Simulation summary

We ran PBEsol ΔSCF on HSE06 geometries on a Ge atom (bonded to 3 Si at 2.38 to 2.39 Å and 1 Ge at 2.43 Å; 7.7 Å into the Si0.75Ge0.25 from the interface) in a stack of SiO2/Si0.75Ge0.25(001) strained to Si (remark: atoms' shifts narrowly missed their lab check; one small model of the interface; the alloy is an ordered stand-in) and found that its ΔBE(Ge 2p) vs. the Si0.75Ge0.25 interior mean is 0.00 eV, its initial-state shift ΔE_B of the Ge 2p level relative to its mean in the interior of the Si0.75Ge0.25 is 0.00 eV and its screening contribution to the Ge 2p binding energy shift relative to the average in the Si0.75Ge0.25 interior is 0.00 eV.